Calculated properties

Calculations on 4H-silicon carbide (4H polytype, quasi-cubic (k) Si site) with DFT (r2SCAN) yield a radial distance R of the 4 nearest C atoms from Si of 1.88 Å and a harmonic silicon–carbon stretch constant for the 4 closest carbon atoms of 10.2 eV/Å².